rutile (TiO2), osmium-for-titanium substitution, charge +3, spin 1/2, about D2h symmetry, nucleus: Ti with 6 O at 1.91 to 2.09 Å, 3.64 Å from the atom with the most spin, mean of 4 alike; HSE (remark: hardly checked against measurements for such a metal); ⁴⁷Ti hyperfine matrix eigenvalue with the smallest absolute value -2.40 MHz; ⁴⁷Ti principal hyperfine coupling constant (intermediate in magnitude) -2.45 MHz; largest-magnitude principal value of the ⁴⁷Ti hyperfine tensor -3.62 MHz; core correction A1c to the isotropic ⁴⁷Ti HFCC 0.22 MHz